Calculated properties

* monoclinic HfO2 (space group P21/c), S on O's site, charge +2, at a 3-fold site of O, C1 symmetry: PBEsol at r²SCAN's lattice bond length S-O (at the defect) 1.728 Å